1. methylated amorphous SiO2 with 2.8 Si-CH3/nm² and 1.4 OH/nm² (model of SiOCH), reaction O-H* + SiMe3(NMe2) → O-SiMe3* + HNMe2 (SiMe3(NMe2) = (dimethylamino)trimethylsilane), simulation cell cross-section 1.45 nm²: r2SCAN+rVV10 (remark: one patch of a glass that a learned potential made; the slab may have a lower form) H–N separation at the saddle point for the bond that forms 1.05 Å, Si–O separation at the saddle point for the bond that forms 2.31 Å, O–H separation at the saddle point for the bond that breaks 1.65 Å, Si–N separation at the saddle point for the bond that breaks 1.90 Å, lower bound on the imaginary frequency of the transition state 86 1/cm, ZPE correction to the transition-state energy, relative to the separated reactants 0.12 eV
2. the gas-phase reaction In(dmamp)3 → In(dmamp)2 + dmamp, dmamp: 1-dimethylamino-2-methyl-2-propoxo: r2SCAN-D4//PBE0-D3(BJ) (remark: not checked against measurements) bond dissociation enthalpy at 298 K 306.8 kJ/mol
3. the gas-phase reaction Mo(N(CH3)2)4 + SiH3OH → Mo(N(CH3)2)3(OSiH3) + HN(CH3)2, second reactant: a molecular model of a lone silanol, in its smallest model; surface modeled: silica: transition-state theory with Eckart tunneling on r2SCAN-D4//ωB97X-D3(BJ) (remark: not checked against measurements; overstated, as the saddle lies below the reactants) log10(k∞/cm³ molecule⁻¹ s⁻¹) at 100 °C -12.4, log10(k∞/cm³ molecule⁻¹ s⁻¹) at 200 °C -12.9, log10(k∞/cm³ molecule⁻¹ s⁻¹) at 300 °C -13.2, log10(k∞/cm³ molecule⁻¹ s⁻¹) at 400 °C -13.4
4. aqueous conversion of [VOCl2(OH)(H2O)]⁻ (distorted trigonal bipyramidal, doublet) to [VOCl2(OH)]⁻ (tetrahedral, doublet), equation balanced using liquid H2O: ωB97M-V/SMD//B3LYP-D4 with no outer waters (remark: not checked against measurements) change in standard Gibbs free energy at 25 °C 17.2 kJ/mol
5. H-terminated Ge(111), reaction SiCl4(g) + H* → SiCl3* + HCl(g) (exchange with a surface group; the two bonds swap partners) at a surface Ge atom, periodic surface cell, 1.25 nm²: r2SCAN+rVV10 (remark: not checked against measurements) precursor-state adsorption energy before reaction (negative = bound) -0.24 eV, reaction energy from separated reactants to separated products 0.38 eV, energy of the adsorbed products relative to the separated reactants, before desorption 0.18 eV, desorption energy of the gaseous product 0.20 eV
6. amorphous Ta2O5 with 4.7 OH per nm², reaction O-H* + Ru(tmm)(CO)3 → O-Ru(CO)3(tmm·H)* (Ru(tmm)(CO)3 = tricarbonyl(trimethylenemethane)ruthenium) at a full inhibitor layer of (dimethylamino)trimethylsilane (bound by SiMe3(NMe2) + H* → SiC3H9* + C2H7N; 3.9 per nm²), 1.27 nm² cell, gas at 10 Pa: transition-state theory on r2SCAN+rVV10 (remark: not checked against measurements; a structure isn't fully relaxed; from a constrained structure, not a true saddle; one patch of a glass that a learned potential made; the slab has a lower form; with estimated vibrations) log10(A / s⁻¹) for the reaction from the adsorbed state at 250 °C 12.9, log10 of the rate constant from the adsorbed state in s⁻¹ at 250 °C -45.6
7. a-InGaZnO4, reaction Ga-O + HF → Ga-F + H-O of one molecule with one Ga-O bond, single representative site, bond length 1.84 Å, nearest neighbors 4 O for the attacked Ga and 2 Ga and 2 In for the leaving O, whose other bonds lie at 104°, 121° and 135° to the breaking bond: PBE0-D3(BJ) on r2SCAN+rVV10 geometries (remark: the same calculation in r2SCAN+rVV10 missed its lab check on reaction energies; a learned potential made the glass; other bonds change too; the search is unsure in glasses with a metal; the molecule falls apart with no barrier; the attacked bond doesn't fully break) overall reaction energy from the free gas molecule and guest-free glass to the product (negative if downhill) -0.33 eV
8. amorphous HfO2 surface of 6.7 OH/nm² carrying the O-MoO2Cl* product of the MoO2Cl2 step O-H* + MoO2Cl2 → O-MoO2Cl* + HCl, H2 adsorbed, simulation cell cross-section 1.19 nm²: transition-state theory on rev-vdW-DF2//r2SCAN+rVV10 (remark: not checked against measurements; one patch of a glass that a learned potential made) Arrhenius activation energy of molecular desorption at 250 °C 0.00 eV, log10 of the first-order rate constant for molecular desorption in s⁻¹ at 150 °C 12.7, log10 of the first-order rate constant for molecular desorption in s⁻¹ at 250 °C 12.7, log10 of the first-order rate constant for molecular desorption in s⁻¹ at 350 °C 12.7, log10 of the first-order rate constant for molecular desorption in s⁻¹ at 450 °C 12.7
9. O adatom on Ru(10-15) precovered with 8.9 CO per nm², cell cross-section 1.35 nm^2: RPBE//rev-vdW-DF2 (remark: the same calculation in rev-vdW-DF2 missed its lab check on clean surfaces; the layer rearranges into a higher form than its reference, and a lower one may exist; the search may have missed a lower arrangement of the layer) formation energy referenced to gas-phase H2O and H2 0.65 eV, shift in adsorption energy vs. the clean surface (positive if weaker) 1.11 eV
10. tetragonal TiAl3 (space group I4/mmm), point defect La_Al, most favorable crystallographically distinct site: r²SCAN q_Bader(La) 0.33 e, magnetic moment on the La atom 0.31 μ_B, V_rel 19.1 Å3, closest La-Ti contact 2.86 Å, closest La-Al contact 2.99 Å
11. gas-phase EI fragmentation SiHClBr + e⁻ → [SiClBr]⁺ + H + 2e⁻: r2SCAN-D4//ωB97X-D3(BJ) (remark: not checked against measurements) 0 K thermochemical threshold energy 11.37 eV
12. gas-phase dissociation toluene → Ph + CH3: r2SCAN-D4//ωB97X-D3(BJ) (remark: not checked against measurements) BDE at 0 K 4.01 eV
13. cubic Sc2O3 (space group Ia-3), point defect As_O: r²SCAN Q_Bader(As), q = +5 1.66 e, Q_Bader(As), q = +4 1.09 e, Q_Bader(As), q = +3 0.58 e, Q_Bader(As), q = +1 -0.54 e, Q_Bader(As), q = -1 -1.43 e
14. amorphous multicomponent oxide with In, Ga and Zn cations in a mole ratio of 3:1:2, In atom (bonded to 5 O; 2.86 Å from the defect) at an O vacancy holding two H (charge +2; as one H on metal and a hydroxyl; the missing O was bonded to 2 In, 1 Ga and 1 Zn; nearest metals In at 2.0 Å, In at 2.2 Å, Ga at 2.2 Å, Zn at 2.9 Å and Ga at 3.4 Å): LAK on r2SCAN geometries (remark: such values missed their lab check, which had only other elements; a learned potential made the glass) QCC C_Q for In-115 -185 MHz
15. NH2 adsorbed on a bare Si0.5Ge0.5(100) slab, p(2×2), dimers buckled, 0.82 intact molecules per nm²: r2SCAN+rVV10 (remark: one random arrangement of the alloy) sum of the net atomic Bader charges over the adsorbate -0.78 e, vacuum level shift ΔE_vac due to adsorption -0.34 eV, adsorbate spin magnetic moment from Hirshfeld partitioning (absolute value) 0.00 μ_B
16. adlayer of CoCp on Co(0001), cell cross-section 0.85 nm^2: rev-vdW-DF2 (remark: lies above a mixture of thinner and denser layers in rev-vdW-DF2) φ (coverage 2.4 nm⁻²) 3.97 eV, average Bader charge per adsorbate at a coverage of 2.4 nm⁻² -0.22 e
17. alpha-Al2O3, V_Al-F_O, charge -1, spin 1/2, about C1 symmetry, nucleus: F with 3 Al at 1.84 to 2.05 Å, part of the defect, 3.1 Å from the atom with the most spin: DD-PBE0 on HSE06 geometries Fermi contact hyperfine constant for ¹⁹F -0.35 MHz, axial component b of the fluorine-19 hyperfine interaction (A∥ = a_iso + 2b) 3.76 MHz, site spin magnetisation (Voronoi-cell integration) 0.001 electrons
18. neutral N atom interacting with a neutral Cu atom in vacuum, lowest-energy electronic solution found, head-on encounter, energy as ECM: scalar-relativistic CCSD(T) (remark: not checked against measurements) minimum interatomic separation R_min in a collision at 1000 eV 0.3701 Å, minimum interatomic separation R_min in a collision at 3000 eV 0.2288 Å
19. BaTiO3(001) thin-film capacitor (polar tetragonal P4mm phase) with Ir-terminated IrAl(001) electrodes at zero bias (short circuit), film: 17 cation layers, termination: BaO, electrodes: IrAl (CsCl prototype) strained to the film, model: abrupt single-domain: RPBE on r2SCAN+rVV10 geometries (remark: the same calculation in r2SCAN+rVV10 missed its lab check; the electrode is strained by up to 6.2%; carriers spilled into the film in r2SCAN+rVV10, so barriers and fields reflect a pinned band edge, not the interface; includes any change in the interface's bonding) switching-induced shift of the electron injection barrier (P away from minus toward the electrode) -0.88 eV
20. the gas-phase dissociative ionization e⁻ + CF2=CFCH=CH2 → CH2CHCFCF + F⁺ + 2 e⁻, parent molecule: 1,1,2-trifluoro-1,3-butadiene: PBE0-D3(BJ)//ωB97X-D3(BJ) 0 K thermochemical threshold energy 22.84 eV
21. the gas-phase dissociative electron attachment e⁻ + HNEtMe → CH3NHCHCH3 + H⁻, parent molecule: ethylmethylamine: B2GP-PLYP-D3(BJ)//ωB97X-D3(BJ) (remark: not checked against measurements) 0 K thermochemical threshold energy 3.24 eV
22. gas-phase reaction Ru(allyl)2(cod) → Ru(allyl)2 + cod, cod: 1,5-cyclooctadiene: a collision-limit estimate on ωB97M(2)//PBE0-D3(BJ) (remark: not checked against measurements; far from the other functionals; a ground state's spin is unsure) upper bound on log10(k∞/s⁻¹) at 200 °C -8.8, upper bound on log10(k∞/s⁻¹) at 300 °C -3.5, upper bound on log10(k∞/s⁻¹) at 400 °C 0.2
23. amorphous SiO2 on amorphous InGaZnO4, model's 4 O atoms bonded to two In and two Zn in the amorphous InGaZnO4 in a stack: PBEsol on HSE06 geometries (remark: atoms' shifts narrowly missed their lab check; one small model of the interface) average O 1s binding-energy shift in the initial-state approximation, referenced to the mean of the oxygen atoms inside the amorphous InGaZnO4 -0.07 eV, minimum O 1s binding-energy shift in the initial-state approximation, referenced to the mean line inside the amorphous InGaZnO4 layer -0.42 eV, highest initial-state O 1s CLS from the average line in the interior of the amorphous InGaZnO4 0.44 eV
24. 180° domain wall parallel to (11-20) in AgI (wurtzite, P6_3mc), armchair inversion domain boundary: GGA-PBEsol (remark: not checked against measurements) DW energy 28.1 mJ/m², domain-wall motion barrier per unit wall area 45.1 mJ/m², polarization difference across the domain wall 44.3 μC/cm2